DFT results

- CsNaLi₂Lu₂O₅ (Cmcm, orthorhombic): hybrid DFT (HSE06) volume 13.8 Å³ per atom
- LiBe2AlS4 (P21/c): evGW0 calculated band gap 5.78 eV
- Na₄SnP₆O₁₈ (P1, triclinic), gap: G0W0: the Bethe-Salpeter equation (on r2SCAN's bands) binding energy of the lowest singlet exciton by the Bethe-Salpeter equation 1.385 eV, height of the first bright exciton above the lowest singlet 0.000 meV, separation of the lowest singlet from the first that isn't dark 0.000 meV, total oscillator strength of the first bright exciton 1.28 per nm³, best-polarised oscillator strength of the first bright exciton 3.8 per nm³, height of the lowest singlet exciton above the lowest triplet 1521.8 meV
- BiOF2 (P-1): HSE06+D3 volume 16.5 Å³ per atom
- Cd₄Te₃S (Pmm2, orthorhombic): r2SCAN+rVV10 density 5.62 g/cm³, energy above competing phases 21 meV/atom, cohesive energy 2.55 eV/atom
- Cs2MgHfO4 (I-4), (100) surface: DFT (r2SCAN) surface energy 0.57 J/m²
- RbBaCuO2 (Cmce), temperature: 300: Boltzmann equation in PET-MAD, on a structure that the potential relaxed and DFT didn't share of the lattice thermal conductivity that is tunnelling between modes at 300 K by the Boltzmann equation in a learned potential 14.49 %, share of the heat-carrying phonons' scattering that is by four-phonon collisions at 300 K by the Boltzmann equation in a learned potential 16.5 %, free path beyond which half of the heat is carried at 300 K by the Boltzmann equation in a learned potential 18.2 nm, lattice thermal conductivity along a at 300 K by the Boltzmann equation in a learned potential 1.98 W/(m K), lattice thermal conductivity along b at 300 K by the Boltzmann equation in a learned potential 2.01 W/(m K), lattice thermal conductivity along c at 300 K by the Boltzmann equation in a learned potential 1.59 W/(m K)
- Lu₃Ga₂Al₃O₁₂ (Ia-3d, cubic): hybrid DFT (HSE06) calculated least direct gap 6.25 eV